Simulation summary

| Compound | Symmetry | Theory | ρ [g/cm³] | E_compound − E_competing phases [meV atom⁻¹] | Cohesive energy of the solid [eV per atom] |
|---|---|---|---|---|---|
| C2GdKO6 | Pmc21, No. 26 | r2SCAN meta-GGA | 4.16 | 25 | 5.98 |